Simulation summary

hybrid DFT (HSE06) run on SrHfO3 in R3m finished: calculated band gap = 5.3 eV; vs experimental value: SrHfO3 (cubic perovskite, Pm-3m): band gap = 6.1 eV
DFT (PBEsol) run on LiAlGe in F-43m finished: calculated band gap = 0.0 eV